Calculations on a C atom (bonded to 3 H and Si; C-Si 1.87 Å; one of 5 alike) of intact adsorbed SiMe3(NHSiMe3) on surface of dried amorphous SiO2, with exposed Si atoms under strain and 1.4 free OH per square nanometre (adsorbate coverage of 0.69 per nm²) with r²SCAN on r²SCAN+rVV10 geometries (remark: one small patch, and a learned potential made the glass; the surface is metastable, as it has a lower form) yield a C Bader charge (ground state) of -0.78 e, a QTAIM charge of C in the presence of the core hole, including the hole's charge of -1.41 e, an adsorbate Bader electron gain in the core-hole state (overstates charge transfer) of 0.07 and a spread of the C 1s initial-state shifts across like atoms (highest minus lowest) of 0.19 eV. With PBE0-D3(BJ)/SMD//B3LYP-D4, we obtain for the aqueous cleavage of the Ga-N bond of Ga(OH)2(H2O)-NHGa(OH)2(H2O) (a cluster model of GaN) by H2O2 (keeping its O-O bond) (microsolvated by 3 extra waters, 1 mol/L etchant, metal binds the entering ligand first) (remark: this method missed its lab check; includes the metal's uptake of water; the metal may hold too few waters; forms with a further bridge, which can be much lower, were left out) a ΔG(separated reactants → reactant complex) at 25 °C of -14.7 kJ/mol, a free energy of TS1 (Ga–O formation with H transfer) relative to the isolated reactants at 25 °C of 28.0 kJ/mol, a ΔG of the intermediate vs. separated reactants (bond intact, new ligand other than H2O on the metal, 25 °C) of -7.8 kJ/mol, a ΔG‡(TS2) with respect to the separated reactants for Ga–N bond scission at 25 °C of 62.7 kJ/mol and a Gibbs energy ΔG of the post-reactive complex relative to the reactants at infinite separation (25 °C) of -16.9 kJ/mol.